Calculated properties

At the r2SCAN+rVV10 on rescaled rev-vdW-DF2 geometries level, substitutional Si at the Cu site 3.5 Å below the Al-terminated θ-CuAl2(001) surface (remark: the same calculation in rev-vdW-DF2 missed its lab check on pure metals; run without spin, though it may be magnetic) shows a substitutional energy of Si at the Cu site (μ_Si and μ_Cu from the pure solids) of 1.11 eV.

According to ωB97M-V//ωB97X-D3(BJ), gaseous Ni(NH2NH)(tmeda)Cl (tmeda: tetramethylethylenediamine) (remark: a ground state's spin is unsure) has a singlet energy relative to the triplet of 13.1 kJ/mol.

At the ωB97M-V/C-PCM//B3LYP-D4 level, H2PO4⁻-mediated Ge–O cleavage of Ge(OH)3-OSiH3, a cluster model of oxidized SiGe, in aqueous solution (3 additional explicit H₂O, etchant at 1 mol L⁻¹, associative reaction path) (remark: this method missed its lab check; the change with temperature is unreliable) shows a log10 k (Eyring, per bond, k in s⁻¹, 80 °C, 1 M etchant) of 8.3 and a log10 k (Eyring, per bond, k in s⁻¹, 160 °C, 1 M etchant) of 7.2.

According to DFT (LDA), rutile TiO2 with 2 Y for Ti and 1 O vacancy in 12 formula units (lowest arrangement found, stress-free, space group P1, the ideal rutile cell's axes a ≤ b, single domain at 0 K and fixed strain) (remark: the same calculation in r2SCAN+rVV10 missed its lab check; the rutile cell can't hold a distortion that may lower it; functionals disagree on whether it's polar; the soft mode is very sensitive to the pseudopotentials; the cell is polar, so this may be a frozen ferroelectric's response; undoped rutile TiO2 comes out much too soft) has a b-axis relative permittivity between −1 and +1 MV/cm of 50.7, a polarization change ΔP along b under a field of 1 MV/cm applied in the stiffer sense of 4.21 μC/cm², a volumetric capacitive energy density at 1 MV cm⁻¹ along b, for the field sign giving the smaller induced polarization of 2.09 J/cm³, a P(1 MV/cm) − P(0) along the softer sense of b of 4.60 μC/cm² and a dielectric energy density at 1 MV/cm applied in the more easily polarised sense of the b axis of 2.31 J/cm³.

According to DFT-r2SCAN, a free-standing (0001) slab, 2.35 nm thick, of elemental ruthenium (P63/mmc, #194) ([11-20] transport, 11 ML slab, 300 K) (remark: not checked against measurements) has a ballistic conductance per unit width for a Fermi level shift of -0.2 eV of 44.2 G₀/nm, a ballistic conductance per unit width for a Fermi level shift of -0.1 eV of 44.1 G₀/nm, a ballistic conductance per unit width for a Fermi level shift of +0.1 eV of 48.7 G₀/nm and a ballistic conductance per unit width for a Fermi level shift of +0.2 eV of 48.7 G₀/nm.

According to r2SCAN with semicore states, a Ga atom (bonded to 4 O at 1.83 to 1.88 Å) (the higher in coupling of 2 such) in a-InGaZnO4 model prepared by cooling at 3 K/ps (sample 7, generated by quenching, no defect introduced) (remark: such values missed their lab check; a learned potential made the glass) has a ⁷¹Ga QCC (C_Q) of 20.0 MHz.

At the transition-state theory on rev-vdW-DF2//r2SCAN+rVV10 level, the reaction N-H* + TaCl5 → N-TaCl4* + HCl on a-Si3N4 with 4.3 NH2/nm² and 4.3 NH/nm² (at a gas pressure of 10 Pa, in a 1.16 nm² simulation cell) (remark: this method missed its lab check on sticking probabilities; its edge-sharing tetrahedra may be unusually reactive; one patch of a glass that a learned potential made; the slab has a lower form) shows a base-10 logarithm of the reactive sticking coefficient, 250 °C of 0.0.

According to rev-vdW-DF2//r2SCAN+rVV10, the reaction MoO2Cl2 → MoO2Cl2* (between the inhibitors) at a full inhibitor layer of butyltrihydroxysilane (bound by Si(nBu)(OH)3 → SiC4H11O3* + ½ H2; 5.6 per nm²), less one molecule per cell, on clean TiN (100) facet (surface cell area 1.78 nm²) (remark: not checked against measurements; the top may be a constrained point on the way into the layer) has a ΔE_TS (vs. separated reactants) of -0.09 eV and a reaction barrier from the adsorbed state of 0.67 eV.

At the HSE06 on r2SCAN geometries level, an ordered alloy formed by replacing 1 out of every 32 Si atoms with Sn in elemental silicon (Fd-3m, #227) (cell formula Si31Sn, SG I-43m, charge 0, shear plane (111), shear direction [11-2], other σ_ij = 0) (remark: not checked against measurements; a rough estimate, from a coarse k-mesh; earlier instabilities weren't tested) shows a τ_ideal (est. at r2SCAN γ_peak) of 9.08 GPa.

At the ωB97M-V//ωB97X-D3(BJ) level, the gas-phase dissociation BMe⁺ → B⁺ + CH3 (remark: not checked against measurements) shows an energy of dissociation at 0 K of 3.51 eV.

According to RPBE, diffusion of the Si self-interstitial along the Σ3 (112)[1-10] symmetric tilt grain boundary in fluorite CoSi2 (remark: not checked against measurements; the defect's lowest form includes an antisite, and might come apart) has a defect formation energy at the boundary minus that of the same defect in bulk CoSi2 of -0.25 eV.

At the optB88-vdW//rev-vdW-DF2 level, a layer of adsorbed C5H5 on a Cu(111) slab (supercell area of 0.9 nm²) (remark: not checked against measurements) shows an average formation energy per adsorbed species at 1.1 per square nanometre, relative to CH4 and H2 in the gas phase of 5.20 eV, an average formation energy per adsorbed species at 2.2 per square nanometre, relative to CH4 and H2 in the gas phase of 5.30 eV, an average formation energy per adsorbed species at 3.3 per square nanometre, relative to CH4 and H2 in the gas phase of 5.38 eV and an average formation energy per adsorbed species at 4.4 per square nanometre, relative to CH4 and H2 in the gas phase of 5.84 eV.

According to DFT-PBEsol, perovskite PrScO3 (stress-free, space group Pnma, pseudocubic axes a ≤ b ≤ c, single domain at 0 K and fixed strain) (remark: not checked against measurements) has a dielectric constant along c between fields of ±1 MV/cm of 25.4, a change in c-axis polarization from 0 to 1 MV/cm of 2.16 μC/cm² and a dielectric energy density at an applied field of 1 MV/cm in the c direction of 1.08 J/cm³.

At the r2SCAN+rVV10 level, the etch step (*O)3GeF + H2O(g) → (*O)2GeF(OH) + *OH (H2O breaking the Ge-O back bond; Ge in place of the reacting Si atom) on low-cristobalite SiO2(101) carrying 4.9 single silanol (≡Si–OH) sites per nm² (cell area 1.63 nm²) shows a Δμ_⊥ per cell (initial surface → adsorbed products, outward positive) of 0.24 e Å.

At the transition-state theory on HSE06-D3(BJ)//r2SCAN+rVV10 level, the reaction O-H* + HfCp2Me2 → O-Hf(C5H5)2Me* + CH4 (HfCp2Me2 = bis(cyclopentadienyl)dimethylhafnium) at a full inhibitor layer of aniline (bound by aniline + OH* → C6H6N* + H2O; 4.2 per nm²), less one molecule per cell, on amorphous HfO2 with 6.7 OH per nm² (1.19 nm² cell, gas at 10 Pa) (remark: not checked against measurements; one patch of a glass that a learned potential made; with estimated vibrations) shows a log10 of the forward rate constant from the adsorbed state (s⁻¹) at 250 °C of -9.1.

At the HISS level, an O vacancy near the interface of amorphous Al2O3 on bixbyite In2O3(001) (0.0 Å into the bixbyite In2O3 from interface 1) (remark: one site in one model; a metastable level in HSE06; the same calculation in HSE06 missed its lab check) shows a +2/+1 transition level above the VBM of bixbyite In2O3 of 3.29 eV and a +1/0 transition level above the VBM of bixbyite In2O3 of 2.54 eV.

According to ωB97M-V//ωB97X-D3(BJ), the electron-attachment-induced fragmentation of vapor-phase CHCl2Br into CHClBr⁻ and neutral Cl (remark: not checked against measurements) has a thermochemical threshold E_th(0 K) of 1.65 eV.

At the a collision-limit estimate on CCSD(T)//PBE0-D3(BJ) level, the gas-phase reaction Si(CF3)(OMe)3 → Si(CF3)(OMe)2 + OMe (remark: not checked against measurements) shows an upper bound on log10(k∞/s⁻¹) at 200 °C of -37.8, an upper bound on log10(k∞/s⁻¹) at 300 °C of -27.7 and an upper bound on log10(k∞/s⁻¹) at 400 °C of -20.6.

At the LC-ωPBE-D3(BJ)/SMD//B3LYP-D4 level, the aqueous cleavage of the Si-O bond of SiF2-O in the ring SiF2O(SiH2O) (a cluster model of strained SiO2) by water (associative pathway in pure water, 3 extra explicit H2O) (remark: this method missed its lab check) shows a reactant-complex free energy at 25 °C, referenced to the free reactants of 25.9 kJ/mol, a ΔG of the first intermediate (adduct) vs. separated reactants at 25 °C of -37.5 kJ/mol, a ΔG(IM2) relative to isolated reactants (adduct, T = 25 °C) of -42.3 kJ/mol and a relative free energy of the product complex (PC) at 25 °C, with the sum of the isolated reactants set to zero of -112.2 kJ/mol.

At the HSE06 + one-dimensional multiphonon theory level, a Mn_Si center in 4H-carborundum (P63mc, #186) (quasi-cubic Si site, spin moment 3 μB in charge state 0 and 4 μB in charge state -1) (remark: from an extrapolated curve; other routes probably dominate; such values missed their lab check badly, and real capture can be far faster) shows a direct MPE electron capture cross section at room temperature (initial charge 0) of 4e-21 cm², a direct MPE electron capture cross section at 150 K (initial charge 0) of 3.2e-21 cm², a direct MPE electron capture cross section at 450 K (initial charge 0) of 8.8e-21 cm², a C_n (300 K, direct multiphonon capture, defect charge q = 0 before capture) of 8e-14 cm³/s, an E_σ for electron capture near 300 K, initial charge state q = 0 of 0.03 eV and a σ_p(T = 300 K) for direct multiphonon capture of a hole at a defect of charge -1 of 3.7e-19 cm².

According to DFT-r2SCAN, V_O in a-In-Zn-O (In:Zn = 5:1) (number of atoms: 174, sample index: 3) (remark: a learned potential made the glass; not checked against measurements; corrected for the glass's own relaxation) has a migration energy for long-range transport measured from the global-minimum site, charge state +2 of 1.17 eV.

At the optB88-vdW//rev-vdW-DF2 level, the reaction Rh(cod)(Cp)* → Rh(cyclo[CCHCHCHCH])(cod)* + H* on Rh(111) precovered with 5.1 O per nm² (1.57 nm² cell, cod: 1,5-cyclooctadiene) (remark: the same calculation in rev-vdW-DF2 missed its lab check on clean surfaces' barriers; the barrier may be too high, as the path starts above the reactants' lowest state) shows a transition-state energy relative to the adsorbed reactant of 0.56 eV and a difference in gas-referenced transition-state energy between the covered and clean surfaces (covered − clean) of 0.09 eV.

According to DFT-r2SCAN, a free-standing (100) slab, 0.75 nm thick, of ruthenium monoaluminide (Pm-3m, #221) (5 atomic layers thick, Al-terminated top and bottom, top side covered with 5.6 ordered F adatoms per nm², current in the [011] direction at 300 K) (remark: not checked against measurements) has a ballistic conductance per unit width for a Fermi level shift of -0.2 eV of 8.05 G₀/nm, a ballistic conductance per unit width for a Fermi level shift of -0.1 eV of 7.36 G₀/nm, a ballistic conductance per unit width for a Fermi level shift of +0.1 eV of 5.21 G₀/nm and a ballistic conductance per unit width for a Fermi level shift of +0.2 eV of 5.30 G₀/nm.

At the harmonic transition-state theory on RPBE//rev-vdW-DF2 level, the decomposition of HCHO* to CH2* and O* on the Sc/Si-terminated (010) surface of ScSi indexed with c < a < b shows a log10 of the forward rate coefficient in s⁻¹ at 200 °C of 0.2, a log10 of the forward rate coefficient in s⁻¹ at 300 °C of 2.5, a log10 of the forward rate coefficient in s⁻¹ at 400 °C of 4.1 and a log10 of the probability of reaction per surface impingement from the gas at 300 °C of -0.6.

According to rev-vdW-DF2, Ta_6 cluster on an h-BN monolayer (lowest-energy isomer identified, without surface reaction) (remark: the same calculation in r2SCAN+rVV10 missed its lab check) has an E_b/n relative to isolated adatoms (positive = attractive) of 4.61 eV, a detachment energy of one atom to an isolated adatom of 5.70 eV, a formation energy per atom with respect to bulk metal of 2.96 eV, a per-atom atomisation energy of the adsorbed cluster into gas-phase atoms, leaving the clean slab of 5.30 eV, an energy required to break up into separate 4- and 2-atom clusters on the surface of 6.66 eV and an energy required to break up into separate 3- and 3-atom clusters on the surface of 4.43 eV.

According to PBEsol on r2SCAN+rVV10 geometries, an isolated slab with 3 metal-atom layers built from bulk ferroelectric Pca21 ZrO2 in the (001) orientation (polar axis [001], positive face: F⁻ added, negative face: O → F, 1 each per 27 Å²) (remark: not checked against measurements) has a surface energy σ (mean of both faces, relative to the crystal and free HF and H2O at 0 K) of 0.96 J m⁻², a total energy referenced to the monoclinic (P21/c) bulk crystal and isolated HF and H2O at T = 0 K of 584.9 meV per cation, a polymorph energy of the bulk from which the slab was cut, measured from the monoclinic (P21/c) bulk of 52.3 meV per cation and an electron potential energy in vacuum outside the positive polar surface minus that outside the negative one of -1.28 eV.

According to optB88-vdW//rev-vdW-DF2, the elementary step SiH3F* + * → SiH2F* + H* on Mo3Si(110) with Si termination (remark: not checked against measurements) has a reaction energy at infinite separation of the adsorbed species of 0.35 eV.

According to r2SCAN+rVV10, P substituting for N at the 180° domain wall on (11-20) in wurtzite AlN (armchair-oriented inversion boundary, net defect charge 0 e, 107 Å² of interface per defect) (remark: not checked against measurements) has a defect–domain-wall binding energy (positive = attractive) of 0.029 eV and an absolute value of the defect energy difference between the two domains of 0.000 eV.

At the DFT-HSE06 level, a vacancy of Si in zinc-blende SiGe (F-43m) (an ordered alloy, charge -3, spin 1/2, about C2v symmetry, nucleus: Ge with 4 Si at 2.40 to 2.41 Å, 4.16 Å from the atom with the most spin, mean of 4 alike) shows a Voronoi spin population of the atom of 0.017 electrons, a N_s↑ − N_s↓ in the atom's PAW sphere of 0.002 electrons, a spin-up minus spin-down p occupation in the atom's PAW sphere of 0.009 electrons and a d-projected spin magnetization within the atom's PAW sphere of 0.001 electrons.

According to DFT-r2SCAN, an H that isn't a hydroxyl's at interstitial H (charge 0; with a neutral H atom or a hole on O) in amorphous indium gallium zinc oxide with an atomic ratio of In:Ga:Zn = 4:1:1 (remark: a learned potential made the glass; such forms are almost never the stable ones; most sites ionize in HSE06) has a ¹H isotropic hyperfine coupling a_iso averaged over 5 sites of 972 MHz, an isotropic part of the hydrogen-1 hyperfine tensor (lowest of 5 sites) of 844 MHz, a highest ¹H isotropic hyperfine coupling A_iso among 5 sites of 1127 MHz and a ¹H isotropic HFCC std. dev. (1σ, 5 sites) of 118 MHz.

At the r2SCAN+rVV10 level, monoclinic (P21/c) HfO2 where La and Ti occupy 12.5% and 6.25% of the cation sites and compensating vacancies occupy 3.12% of the O sites (fully relaxed, single Hf26La4Ti2O62 SQS) shows a mean static relative permittivity at constant strain of 20.6, a minimum principal value of the static relative permittivity tensor at fixed strain of 16.6, a middle principal static relative permittivity at fixed strain of 21.9 and a largest principal low-frequency dielectric constant, clamped (fixed strain) of 23.2.

According to r2SCAN+rVV10, the reaction HfCp(NMe2)3 → Hf(C5H5)(NMe2)2* + NMe2* (HfCp(NMe2)3 = (cyclopentadienyl)tris(dimethylamido)hafnium) at a full inhibitor layer of HCOOH (bound by HCOOH → CHO2* + ½ H2; 7.4 per nm²) on W (110), bare (surface cell area 1.48 nm²) (remark: not checked against measurements; from a constrained structure, not a true saddle; the inhibitors move aside, over an unknown barrier) has a ΔE_TS (vs. separated reactants) of 3.82 eV, a reaction barrier from the adsorbed state of 4.75 eV and a ΔE‡ shift of the TS level by the inhibitor (inhibited − uninhibited, best site on each) of 6.78 eV.